DFT results

1. rock-salt magnesium oxide, Ga_Mg-Ga_Mg complex, charge -1, spin 1/2, about C2h symmetry, nucleus: Mg with 6 O at 2.01 to 2.12 Å, 4.24 Å from the atom with the most spin, mean of 4 alike: r²SCAN on HSE06 geometries (remark: this charge is never the stable one) ²⁵Mg quadrupolar coupling constant CQ -4.47 MHz, N↑ − N↓ in the atom's Voronoi cell 0.004 electrons